r2SCAN run on RbKMg2BiSb (Amm2) (remark: doubtful: it includes the strain energy of another functional's geometry) finished: ΔH_f = -0.7 eV/atom
vdW-DF3-opt1 run on ordered OsAl1.5Ga0.5 (C2) finished: ΔH_f = -0.4 eV/atom
MACE-MPA-0 (machine-learned potential) run on Ta3NbW2C3 (P3m1) finished: ΔH_f = -0.4 eV/atom
PBEsol run on Cu2CdSiS2Te2 (C2) finished: ΔH_f = -0.3 eV/atom